Simulation summary

Calculations on gaseous GaCp3⁺ (doublet, rearranged, cation of: tris(cyclopentadienyl)gallium) with ωB97X-D3(BJ) yield a shortest Ga–C interatomic distance of 1.973 Å.